{"formula": "HfO2", "sg": "Pca21", "case": "H-vacancy pair (H_i–Va_Hf)", "xc": "r²SCAN", "metastable (−/2−) double acceptor level above the valence band [eV]": 0.92, "metastable (2−/3−) triple acceptor level above the valence band [eV]": 0.71}